At the rev-vdW-DF2 level, Sc-substituted NiSi2(111) (Si-terminated, one Si → Sc, site depth 3.0 Å) shows a Sc z-coordinate relative to the top atoms of the clean slab (positive towards vacuum) of -2.91 angstrom, a Sc offset from the lattice site of 0.13 angstrom, a nearest-neighbor Sc–Ni distance of 2.42 angstrom, a nearest-neighbor Sc–Si distance of 2.73 angstrom, a Sc Bader charge of 1.37 e and a largest atomic displacement in the host lattice of 0.22 angstrom.